{"formula": "LiAgTaNbTe6", "sg": "Cm", "xc": "r2SCAN+SOC", "remark": "doubtful: it includes the strain energy of another functional's geometry", "mixing enthalpy with respect to C2/m LiAgTa2Te6 and C2/m LiAgNb2Te6 [meV atom⁻¹]": -0.450}